Calculated properties

At the r²SCAN level, CeBa6O8 in Fm-3m, #225 shows an electrons per atom (filled shells, Ba 5p) of 5.9, a band centre from the valence band top (filled shells, Ba 5p) of -10.93 eV, an electrons per atom (filled shells, Ce 5d) of 1.6, a band centre from the valence band top (filled shells, Ce 5d) of -1.71 eV, an electrons per atom (filled shells, Ce 4f) of 0.9 and a band centre from the valence band top (filled shells, Ce 4f) of -0.62 eV.

According to r²SCAN, Mg3PtAg in Cmcm has an electrons per atom (filled shells, Pt 5d) of 9.5, a band centre from the Fermi level (filled shells, Pt 5d) of -3.21 eV, an electrons per atom (filled shells, Ag 4d) of 9.9 and a band centre from the Fermi level (filled shells, Ag 4d) of -5.58 eV.

According to r²SCAN, Al4Ag8Ca in I4/mmm, #139 has an electrons per atom (filled shells, Ag 4d) of 9.8, a band centre from the Fermi level (filled shells, Ag 4d) of -5.37 eV, an electrons per atom (filled shells, Al 3p) of 2.8 and a band centre from the Fermi level (filled shells, Al 3p) of -3.45 eV.

At the r²SCAN level, AlMgBaSi2 in I-4m2, #119 shows an electrons per atom (filled shells, Ba 5p) of 6.0, a band centre from the Fermi level (filled shells, Ba 5p) of -13.59 eV, an electrons per atom (filled shells, Al 3p) of 2.3, a band centre from the Fermi level (filled shells, Al 3p) of -4.01 eV, an electrons per atom (filled shells, Si 3p) of 3.5 and a band centre from the Fermi level (filled shells, Si 3p) of -2.78 eV.

According to r²SCAN, FeTi5Sb2 in I4/mcm, #140 has an electrons per atom (filled shells, Sb 5p) of 3.8 and a band centre from the Fermi level (filled shells, Sb 5p) of -3.83 eV.

According to r²SCAN, Ga4Pd3La2Ge in P-4m2, #115 has an electrons per atom (filled shells, Ga 4s) of 1.1, a band centre from the Fermi level (filled shells, Ga 4s) of -6.43 eV, an electrons per atom (filled shells, Ga 4p) of 2.1, a band centre from the Fermi level (filled shells, Ga 4p) of -2.80 eV, an electrons per atom (filled shells, Ge 4s) of 1.3 and a band centre from the Fermi level (filled shells, Ge 4s) of -8.64 eV.

According to r2SCAN+rVV10, ZrGa2F6 in C2/m, #12 has an electrons per atom (filled shells, F 2p) of 5.5 and a band centre from the valence band top (filled shells, F 2p) of -5.86 eV.

According to r²SCAN, Zr2TiSi2 in P4/mbm has an electrons per atom (filled shells, Zr 4d) of 3.2, a band centre from the Fermi level (filled shells, Zr 4d) of -2.06 eV, an electrons per atom (filled shells, Ti 3d) of 2.8, a band centre from the Fermi level (filled shells, Ti 3d) of -1.16 eV, an electrons per atom (filled shells, Si 3p) of 3.0 and a band centre from the Fermi level (filled shells, Si 3p) of -3.08 eV.

According to r2SCAN+U, Cu3NiO6H6Br2 in R-3m, #166 has an electrons per atom (filled shells, Cu 3d) of 9.2, a band centre from the valence band top (filled shells, Cu 3d) of -3.45 eV, an electrons per atom (filled shells, Ni 3d) of 8.2, a band centre from the valence band top (filled shells, Ni 3d) of -2.50 eV, an electrons per atom (filled shells, O 2p) of 5.1 and a band centre from the valence band top (filled shells, O 2p) of -3.83 eV.

At the r²SCAN level, NiRu3As6P2 in P2/m shows an electrons per atom (filled shells, Ni 3d) of 8.8, a band centre from the Fermi level (filled shells, Ni 3d) of -3.10 eV, an electrons per atom (filled shells, Ru 4d) of 7.3, a band centre from the Fermi level (filled shells, Ru 4d) of -3.27 eV, an electrons per atom (filled shells, As 4s) of 1.7 and a band centre from the Fermi level (filled shells, As 4s) of -11.72 eV.

According to r²SCAN, Y6AgGe2S14 in P1 has an electrons per atom (filled shells, Ag 4d) of 9.6, a band centre from the valence band top (filled shells, Ag 4d) of -4.15 eV, an electrons per atom (filled shells, Y 4d) of 1.7, an electrons per atom (filled shells, Ge 4s) of 1.2, a band centre from the valence band top (filled shells, Ge 4s) of -10.35 eV and an electrons per atom (filled shells, Ge 4p) of 2.2.

At the r²SCAN level, Cu2Ni5W in I4/mmm, #139 shows an electrons per atom (filled shells, W 5d) of 5.0, a band centre from the Fermi level (filled shells, W 5d) of -3.93 eV, an electrons per atom (filled shells, Ni 3d) of 8.8, a band centre from the Fermi level (filled shells, Ni 3d) of -2.19 eV, an electrons per atom (filled shells, Cu 3d) of 9.8 and a band centre from the Fermi level (filled shells, Cu 3d) of -2.82 eV.

At the r2SCAN+rVV10 level, C8H20CdI4N2 in P2/c shows an electrons per atom (filled shells, N 2p) of 2.4, a band centre from the valence band top (filled shells, N 2p) of -6.85 eV, an electrons per atom (filled shells, H 1s) of 0.6, a band centre from the valence band top (filled shells, H 1s) of -5.99 eV, an electrons per atom (filled shells, Cd 4d) of 10 and a band centre from the valence band top (filled shells, Cd 4d) of -7.49 eV.

At the r2SCAN+rVV10 level, AcTlTe2 in R-3m, #166 shows an electrons per atom (filled shells, Te 5s) of 1.7, a band centre from the valence band top (filled shells, Te 5s) of -10.33 eV, an electrons per atom (filled shells, Te 5p) of 4.5 and a band centre from the valence band top (filled shells, Te 5p) of -1.88 eV.

According to r²SCAN, Ni12Nb2P7 in P-6, #174 has an electrons per atom (filled shells, Nb 4d) of 4.5, a band centre from the Fermi level (filled shells, Nb 4d) of -3.04 eV, an electrons per atom (filled shells, Ni 3d) of 8.8, a band centre from the Fermi level (filled shells, Ni 3d) of -2.69 eV, an electrons per atom (filled shells, P 3p) of 3.8 and a band centre from the Fermi level (filled shells, P 3p) of -5.95 eV.

According to r²SCAN, ZnAu4Sr2Si3 in P-4m2, #115 has an electrons per atom (filled shells, Au 5d) of 9.6, a band centre from the Fermi level (filled shells, Au 5d) of -5.41 eV, an electrons per atom (filled shells, Zn 3d) of 10, a band centre from the Fermi level (filled shells, Zn 3d) of -7.74 eV, an electrons per atom (filled shells, Si 3p) of 3.4 and a band centre from the Fermi level (filled shells, Si 3p) of -3.31 eV.